According to HISS, CaYO₂Cl(010) [C2/m] (thickness t = 5.9 Å) has a calculated energy band gap of 5.3 eV.